Task: estimate the HSEsol result for trigonal TiSiC2 (P3m1, #156) (lattice parameters set to HfSiC2 values).
Answer: calculated band gap 1.24 eV

Task: estimate the r2SCAN result for rhombohedral NaNbN2 (R-3m, #166) (uniaxially strained by +1% along [1-100]).
Answer: calculated band gap 1.29 eV